DFT results

DFT (PBEsol) gives Na2CoAlO4 (C2/m) a transverse speed of sound in a polycrystal of 4.755 km/s and an elastic Debye temperature of 743.4 K.

hybrid DFT (HSE06) gives rhombohedral Cr$_{4}$MgTe$_{8}$ (R-3m, #166) a largest spin moment on one atom of 3.413 μB.

DFT (PBE) gives cubic CaO$_{6}$PbRuZr (F-43m, #216) (remark: doubtful) a largest spin moment on one atom of 1.079 μB.

SevenNet-l3i5 (machine-learned potential) predicts that hexagonal As$_{2}$CCa$_{3}$Ti (P-6m2, #187) (remark: doubtful: it relaxed to a cell whose proportions differ from the given one's by over 8%) has an elastic constant C44 of 27.59 GPa.